First-principles data

We ran HSE06 on r2SCAN geometries on indium replacing silicon at the carbon core of the Lomer edge dislocation in SiC [F$\bar{4}$3m, no. 216] (Burgers vector 1/2⟨110⟩, line along ⟨110⟩, glide plane (001), core structure: 5/7 ring, one defect per 12.3 Å of line) (remark: the same calculation in r2SCAN missed its lab check in Si; the crystal between the cell's cores is strongly sheared) and found that its binding energy to the dislocation (positive if they attract, charge -1) is 2.59 eV.
When Mo_Si at the 60° perfect dislocation in Si [Fd$\bar{3}$m, no. 227] (Burgers vector 1/2⟨110⟩, line along ⟨110⟩, glide plane (111), core structure: glide set, with a 5/7 ring and its core atoms paired along the line, one defect per 15.4 Å of line) is calculated with dielectric-dependent r2SCAN hybrid on r2SCAN geometries (remark: the same calculation in r2SCAN missed its lab check), the binding energy to the dislocation (positive if they attract, charge 0) is 0.91 eV.